According to SevenNet-l3i5 (machine-learned potential), monoclinic AgZnSO4F in C2/c has a volume of 12.8 Å³/atom.